Calculated properties

compound  system  method  remark  C 1s core-level binding energy (CLBE, from the surface's pre-adsorption vacuum level, aligned to one measured peak) [eV]
hydroxylated monoclinic HfO2(-111), with 2.3 terminal OH and 2.3 bridging OH per nm²  C atom (in C12H30N4W; bonded to N and 3 C; C-N 1.51 Å, C-C 1.53 to 1.54 Å) of reacted W(NtBu)2(NMe2)2 (turned into C12H31N4OW (with OH from the slab, on Hf and O)), coverage 0.57 per nm²  PBEsol ΔSCF on r²SCAN+rVV10 geometries  its lab check passed, but had no case like this; other products may be lower  290.64
amorphous SiO2 with 2.1 OSiMe3 and 2.1 OH per nm²  surface C atom (bonded to 3 H, and to C of the adsorbate; 0.2 Å above the adsorbate-free surface's top heavy atom) beside reacted MeCHO (turned into C3H7O (with CH3 from the slab, on Si)), coverage 0.69 per nm²  r²SCAN ΔSCF on r²SCAN+rVV10 geometries  its lab check passed, but had no case like this; one small patch, and a learned potential made the glass; the surface is metastable, as it has a lower form; other products may be lower  289.36